Crystal & Space group & Method & Remark & Conduction-band effective mass [m0] \\
\hline
In4SeS3 & Pm & rVV10 & doubtful: the gap is so narrow that the bands may be inverted & 0.07 \\
Ga$_2$SSe$_2$ & No. 44 & DFT-PBEsol & - & 0.15 \\
AuRhO2 & R-3m & DFT (LDA) & - & 0.52 \\
Al$_3$Ga$_2$In$_2$P$_7$ & No. 160 & DFT-PBEsol & doubtful & 0.38 \\
CaCu$_2$Cl$_4$ & No. 111 & r²SCAN+D3(BJ) & - & 0.39 \\
Rb2Li2SeTe & P4mm & MVS & - & 0.33 \\
LuTaO4 & I41/a & DFT-r2SCAN & doubtful: two programs disagree under PBEsol & 2.02 \\
ZnCaPH & No. 166 & rev-vdW-DF2 & - & 0.44 \\
Sn$_2$SiGeSe$_6$ & No. 4 & mTASK & - & 0.72 \\
CsNaPH & P3m1 & DFT-PBEsol & - & 0.30 \\
CsAlSe2 & C2/c & r²SCAN+D3(BJ)-ATM & - & 0.29 \\
CaFr$_2$Cl$_4$ & No. 139 & LDA+SOC & - & 0.36 \\